isolated slab with 4 metal-atom layers built from bulk ferroelectric Pca21 Hf0.5Zr0.5O2 in the (010) orientation, c-axis polarization, alternating hafnium and zirconium planes, H2O uptake of 2 per 27 Å² per side; PBEsol on r²SCAN+rVV10 geometries (remark: the same calculation in r2SCAN+rVV10 missed its lab check); surface energy (mean of both faces, relative to the crystal and free H2O at 0 K) -0.15 J/m2; energy change from the bare film (per H2O taken up, negative if favorable) -1.603 eV
methyl-functionalized amorphous SiO2 (model of SiOCH) with 2.8 Si-CH3/nm² and 1.4 OH/nm², reaction O-[C3H9Si]* + Ru(acac)3 → O-Ru(acac)2* + [C3H9Si]acac (Ru(acac)3 = tris(acetylacetonato)ruthenium) at a full inhibitor layer of (dimethylamino)trimethylsilane (bound by SiMe3(NMe2) + H* → SiC3H9* + C2H7N; 0.7 per nm²), lateral cell area: 1.45 nm²; rev-vdW-DF2//r²SCAN+rVV10 (remark: not checked against measurements; a higher saddle may lie on the way; crowded by its periodic images; from a constrained structure, not a true saddle; one patch of a glass that a learned potential made; the slab may have a lower form); activation barrier (from the adsorbed state) 2.91 eV
adsorbate-free Ge(001)-(2×1), reaction H2O(g) → OH* + H* (dissociative adsorption) at the two atoms of one dimer (bare Ge and bare Ge), 2.56 nm² slab cell; rev-vdW-DF2//r²SCAN+rVV10 (remark: r2SCAN+rVV10 missed its lab check on barriers); activation barrier (from the adsorbed state) 0.83 eV; transition-state energy (relative to the separated reactants) 0.35 eV; reverse barrier 1.24 eV
an extra Cu atom in hydrogenated amorphous silicon carbonitride (SiCN:H) with 39% H, charge -1, mean over cells' lowest sites; r²SCAN (remark: the glass is a bond-switching model); Bader charge of Cu 0.26 e; net spin moment 0 μB
Cu4Lu3Si4 (Immm, no. 71), r2SCAN-optimized geometry with lattice parameters a < b < c; HSE06; mean Fermi velocity 7.54 ×10⁵ m/s
SiMe4 adsorbed on Si(100)-(2×1), with one Cl on each dimer atom, undissociated, 0.85 molecules/nm²; rev-vdW-DF2//r²SCAN+rVV10 (remark: not checked against measurements); adsorption energy (negative if bound) -0.27 eV
a-Al2O3 (7.2 OH/nm²), reaction [C6H6N]* + Mo(C6H6)2 → [C6H6N]Mo(C6H6)* + C6H6 at a full inhibitor layer of aniline (bound by aniline + OH* → C6H6N* + H2O; 4.5 per nm²), less one molecule per cell,, lateral cell area: 1.11 nm²; HSE06-D3(BJ)//r²SCAN+rVV10 (remark: not checked against measurements; a structure isn't fully relaxed; one patch of a glass that a learned potential made; the slab has a lower form); reaction energy (from the separated reactants to the separated products) 1.12 eV
decomposition of adsorbed CNCO to adsorbed CN and adsorbed CO on the Co(0001) surface; harmonic transition-state theory on optB88-vdW//rev-vdW-DF2 (remark: the same calculation in rev-vdW-DF2 missed its lab check on barriers); log10 of the forward rate constant in s⁻¹ (200 °C) 8.6; log10 of the forward rate constant in s⁻¹ (300 °C) 9.2; log10 of the forward rate constant in s⁻¹ (400 °C) 9.7; log10 of the backward rate constant in s⁻¹ (300 °C, per site at unit coverages) -0.6